DFT (PBEsol) gives adsorbed atomic S on the (111) surface of Cu [Fm-3m] (unreconstructed, with the A step (close-packed, with a square microfacet), on the vicinal (557) surface with terraces 12.4 Å wide, one S per 7.6 Å of step, with S at the step, in an hcp hollow, bonded to 2 Cu of the step's edge and 1 Cu of the terrace) (remark: not checked against measurements; on a coarse k-mesh; may be a saddle) a relative energy (lowest-energy step site set to zero) of 0.32 eV.